DFT results

| Compound | Space group | Functional | Remark | Total energy minus that of the R-3 configuration in which 61% of pairs are unlike [meV/atom] |
|---|---|---|---|---|
| LaYO3 | R3 | r2SCAN meta-GGA | doubtful: a label or description may not fit the structure that was computed | 1.478 |